initially bare TiN(100), then modified (added H: 16.8 per nm²), recoil ejection of NH3 from the surface, kick along the outward normal to the group NH3 as a whole, which has 1 N-Ti bond to the surface and whose N lies 0.49 Å below the highest atom, 0.71 nm² cell at 0 K, one trajectory after a recoil of 1.636 eV by r2SCAN molecular dynamics (remark: may be off, as the trajectory didn't conserve energy well) -> perpendicular kinetic energy E⊥ of NH3 at 13.3 fs 1.15 eV, perpendicular kinetic energy E⊥ of NH3 at 28.3 fs 0.67 eV, perpendicular kinetic energy E⊥ of NH3 at 49.3 fs 0.38 eV, perpendicular kinetic energy E⊥ of NH3 at 76.3 fs 0.26 eV, perpendicular kinetic energy E⊥ of NH3 at 106.3 fs 0.23 eV